Lu1 Ni3 O8 Sr2 (P4/mmm); PBE+U; net spin moment: 0.2 μB/atom
C8 Ge1 Si7 (P3m1), uniaxially strained by +1.5% along [0001]; GLLB-SC; calculated energy gap: 3.2 eV
Ge1 O8 Si2 Sn1 (P3); r²SCAN; electron effective mass: 0.64 m_0
Ga5 In1 N6 (Cm), uniaxially strained by +1% along [100]; GGA-PBEsol; electron effective mass: 0.13 m_0